SnGeSSe₃ (Cm, #8) / rVV10 / enthalpy of formation -0.22 eV/atom
KNa2Sb (Fm-3m), (110) surface, 13.6 Å film / vdW-DF-cx / ionization energy 2.74 eV
SrMg₂Y (P4/mmm, #123) / MACE-MPA-0 (machine-learned potential) / enthalpy of formation -0.05 eV/atom
AgZn₇Ga₄ (P-3m1, #164), neutral missing Zn atom (v_Zn) (site 2 of 4), 48-site supercell, all Δμ = 0 relative to the elemental phases / PBEsol (remark: doubtful: the cell may not be fully relaxed) / defect formation energy 0.52 eV
Nb₄CrN₅(110) slab (I4/m, #87), 9.7-Å-thick slab / v2-sregTM / E_vac − EF 3.48 eV
lutetium monosilicate (P2₁/c, #14), W on the Lu site (W_Lu) (site 2 of 2), site fraction 1/8 / r2SCAN (remark: doubtful: two programs disagree under PBEsol) / largest local magnetic moment (spin contribution) 1.687 μB
La₂ZnSi(010) slab (P2₁/m, #11), 6.2-Å-thick slab / r2SCAN / calculated energy band gap 0.00 eV
SnCoGe(110) slab (F-43m, #216), 18.7-Å-thick slab / optB88-vdW (remark: doubtful: it includes the strain energy of another functional's geometry) / γ_surf 0.97 J/m^2